Calculations on a substitutional Cu impurity at the Zn site in schafarzikite-type ZnSb2O4 (1-in-4 replacement) with hybrid DFT (HSE06) (remark: doubtful) yield a theoretical widest DOS gap near the Fermi level EF of 3.619 eV.

With hybrid DFT (HSE06), we obtain for vacancy-ordered double perovskite Cs2ZrI6 a theoretical widest DOS gap near the Fermi level EF of 2.635 eV and a theoretical energy gap between occupied and unoccupied states of 2.635 eV.